First-principles data

GGA-PBEsol predicts that W2MoN3 (space group P-6m2) has a density of states within about 0.4 eV of the Fermi energy of 0.506 states/eV per atom.
GGA-PBEsol gives I_Se in ordered CdSe0.5Te0.5 (space group R3m) (1 out of 7) a unit cell dimension a of 4.513 Å, a c-axis length of 21.88 Å, a doped-site bond distance d_avg, averaged over the 4 nearest neighbours of 3.045 Å and a change in average atomic volume of 3.245 %.
r²SCAN gives a (0001)-oriented WMo2 surface (space group P-3m1) (d_slab = 8.2 Å) a density of states within about 0.2 eV of the Fermi energy of 0.776 states/eV per atom.
MACE-MPA-0 (machine-learned potential) predicts that Ge substituting for Al (next to 1 As and 3 P) in Al2PAs (space group R3m) (1 in 14) has a substitutional energy of 1.44 eV.
As measured, TiSi2 (orthorhombic, Fddd) has a density of 4 g/cm³. GGA-PBEsol gives TiSi2 (space group P21/m) a unit cell dimension a of 3.517 Å, a unit-cell edge length b of 3.556 Å, a c-axis length of 6.901 Å, a density of 4.141 g cm⁻³, a nearest-neighbor distance averaged over all atoms of 2.486 Å and an avg. distance from Si to its 8 NNs of 2.576 Å.
rev-vdW-DF2 predicts that PdSe2 (space group Pbca) has a density of states within about 0.4 eV of the Fermi energy of 0.570 states/eV per atom.
PBE+D3(BJ) predicts that P substituting for Se (site 4 of 4) in HfZrSe4 (space group P-3m1) (1 in 24) has a unit cell dimension a of 3.718 Å, a c-axis length of 23.92 Å, a doped-site bond distance d_avg, averaged over the 3 nearest neighbours of 2.538 Å and a change in average atomic volume of -1.688 %.
GGA-PBEsol gives V_Al⁰ (site 1 of 3) in ordered Ga0.5Al0.5P (space group P3m1) (periodic cell with 36 atoms) a mean outward NN displacement Δr around the defect of -0.220 Å and a largest displacement of a host atom of 0.221 Å.
LDA predicts that the (11-20) surface of SnSiGe2 (space group P3m1) (6.2 Å film, hydrogen-capped) (remark: doubtful: it includes the strain energy of another functional's geometry) has a surface energy γ relative to the bulk crystal and gas-phase H2 of 0.092 J m⁻².
GGA-PBE gives CdHgZnS3 (space group P3m1) (remark: without LO-TO splitting) a highest optical phonon frequency at Γ of 306 cm^-1.
PET-MAD-S 1.6 (machine-learned potential) predicts that ordered Al0.75Ga0.25P (space group P-43m) has a largest normal-mode wavenumber at the simulation cell's Brillouin-zone center of 431.0 cm^-1 and a ΔH_mix relative to AlP (F-43m) and GaP (F-43m) of 0.507 meV atom⁻¹.
GGA-PBEsol gives the (110) surface of FeCo2Ni3 (space group P4mm) (6.9 Å film) a net magnetization of 1.37 Bohr magnetons per atom.